Calculated properties

* VAgTlI6 in C2: r2SCAN+U+rVV10 net moment 0.00 μB/atom
* Pu2OBr8 in Immm: r2SCAN+rVV10 shifted to the HSE06 gap refractive index at 589 nm (along a) 1.87, refractive index at 589 nm (along b) 2.33, refractive index at 589 nm (along c) 2.03
* CoNiSe6 in P-1: DFT-HSE06 sizes of the largest moments within atomic spheres (Ni) 1.18 μB, sizes of the largest moments within atomic spheres (Co) 0.11 μB
* Mn4O9P2 in P21/c: r2SCAN+U energy of formation -2.37 eV/atom